Within r2SCAN meta-GGA, a slab cut parallel to the (100) plane of In5Ag12Au2 (slab thickness of about 13 Å, indexed in the ordered cell, In atoms nearest the surface replaced with Sn) is found to have a calculated band gap of 0.0 eV. a (001)-oriented NiPtFe surface [C2, #5] (10.6 Å thick) was studied in r2SCAN meta-GGA, where its surface energy equals 1.9 J/m2. Within HSEsol, Ni2Zr2Sb [P4/mbm, #127] is found to have a density of states within about 0.2 eV of the Fermi level of 0.313 states/eV per atom. a (10-11)-oriented Mn7Nb6 surface [R-3m, #166] (4.1 Å thick) was studied in BEEF-vdW (remark: doubtful: it includes the strain energy of another functional's geometry), where its surface energy equals 3.0 J/m2. Re substituting for Ta (site 3 of 3) in TaSe2 [P-6m2] (1 in 12) was studied in BEEF-vdW, where its substitution energy equals 1.0 eV. Within GGA-PBEsol, a neutral Ta vacancy in a sheet of AgNbTaS4 (relative to the pure elements, supercell of 28 atoms) is found to have a defect formation energy of 5.3 eV. Within HSE06 hybrid DFT, a neutral N vacancy (next to 4 Ga) in AlGa4N2As3 [R3m, #160] (30-atom simulation cell) is found to have a density of states within about 0.4 eV of the Fermi level of 0.155 states/eV per atom. In5AlRh2Y6Ge4 [Amm2, #38] was studied in PET-OMAD-S (machine-learned potential), where its bulk modulus equals 84 GPa. potassium hexafluorobromate(V) [R-3m, #166] was studied in DD-RSH-CAM, where its calculated widest gap near the Fermi level equals 8.031 eV and its calculated gap between filled and empty levels equals 8.031 eV. Within DFT-LDA, Mo incorporated on the Se sublattice in β-indium(II) selenide (1 of 16 replaced) is found to have a net spin moment of the cell of 0.000 μB and a largest spin moment on one atom of 0.000 μB. Within HSE06 hybrid DFT, a neutral Se vacancy (site 1 of 6) in ZnCd5Se6 [P3m1, #156] (36-atom simulation cell) is found to have a calculated widest gap near the Fermi level of 1.777 eV and a calculated gap between filled and empty levels of 1.777 eV. Within PBEsol+DMFT, CsCrSe2 [R-3m] is found to have a largest lasting moment of a d shell in the paramagnet of 3.287 μB and a largest instantaneous moment of a d shell of 3.478 μB. Within DFT-LDA, a neutral Rb vacancy in Ca2KRbSb2 [P4mm, #99] (relative to the pure elements, supercell of 24 atoms) (remark: doubtful: it includes the strain energy of another functional's geometry) is found to have a defect formation energy of 2.4 eV. A neutral Ir antisite on the Ni site in Al4Cu2NiIr [Cmm2, #35] (relative to the pure elements, supercell of 32 atoms) was studied in r2SCAN meta-GGA, where its defect formation energy equals -1.4 eV. Zr incorporated on the Au sublattice in AuNb3 [Pm-3n, #223] (Zr doping level: 12.5%) was studied in r2SCAN meta-GGA, where its lattice constant a equals 5.236 Å, its mean distance from the doped site to its 12 nearest neighbours equals 2.953 Å and its change in volume per atom equals 1.112 %. Within WC, a (100)-oriented Ga4InP4Sb surface [Imm2, #44] (7.9 Å thick) is found to have an electron affinity of 3.9 eV. Within r2SCAN meta-GGA, a neutral As antisite on the Sb site in La6Sb2AsTe3 [P-1, #2] (36-atom simulation cell) is found to have a mean outward shift of the defect site's first shell of neighbours of -0.118 Å and a largest shift of a host atom of 0.132 Å. Within vdW-DF3-opt2, the (010) surface of Sr5CaO6 [C2/m] (16.1 Å film) is found to have an electron affinity of 1.9 eV. Within r2SCAN meta-GGA, a 2D form of CaGe2P2 [R-3m, #166] (2-layer) is found to have a calculated band gap of 0.0 eV. Ba incorporated on the Cs sublattice (site 1 of 2) in ReCs3O4 [I-42m, #121] (1 of 12 replaced) was studied in HSE06 hybrid DFT (remark: doubtful: it includes the strain energy of another functional's geometry), where its substitution energy equals 0.2 eV. a (010)-oriented Sn4NiPd surface [P2_1/c, #14] (13.9 Å thick) was studied in r2SCAN meta-GGA, where its work function equals 4.2 eV. Within HISS, a (100)-oriented NiAg2Sr2O2Se2 surface [I4/mmm, #139] (7.9 Å thick) is found to have a net moment of 0.1 μB/atom. The (11-20) surface of La2CoSi [R3m] (6.1 Å film) was studied in DFT-LDA, where its work function equals 3.1 eV. a (101)-oriented YB2C2 surface [I4/mcm, #140] (8.5 Å thick) was studied in optB86b-vdW, where its work function equals 3.4 eV. Within HSE12s, a slab cut parallel to the (100) plane of ordered Sc0.2In0.8N (t_film ≈ 7 Å, surface ∥ parent {310}_cubic, outermost In → Y) is found to have a calculated smallest direct gap of 1.716 eV. Pt2PdSi4 [R-3m] was studied in r2SCAN meta-GGA, where its density of states within about 0.2 eV of the Fermi level equals 0.303 states/eV per atom. Within HSE06 hybrid DFT, a (100)-oriented Zr5NO2 surface [C2/c, #15] (10.1 Å thick) is found to have a work function of 3.1 eV. Within HSE06 hybrid DFT, cobalt indate [Fd-3m, #227] is found to have a calculated gap between filled and empty levels of 2.138 eV and a largest spin moment on one atom of 2.657 μB. A neutral Ni vacancy in Ni4ScLa [F-43m, #216] (relative to the pure elements, supercell of 24 atoms) was studied in PET-OMat-S (machine-learned potential), where its defect formation energy equals 1.6 eV. Within GGA-PBEsol, a (110)-oriented L10 NiCo surface [P4/mmm, #123] (5.1 Å thick) is found to have a net moment of 1.3 μB/atom. Within GGA-PBEsol, GaCo3 [Fm-3m, #225] is found to have a density of states within about 0.4 eV of the Fermi level of 1.210 states/eV per atom, a spin polarisation near the Fermi level of -64.88 % and a largest spin moment on one atom of 1.677 μB. Within DFT-LDA, a (11-20)-oriented δ-Ni2Al3 surface (6.0 Å thick) (remark: doubtful: it includes the strain energy of another functional's geometry) is found to have a surface energy of 2.0 J/m2.